Simulation summary

formula & symmetry & functional & hole mass (harmonic mean over directions) [m_e] \\
\hline
Pt1 S8 Sn3 & #10 & rev-vdW-DF2 & 0.621 \\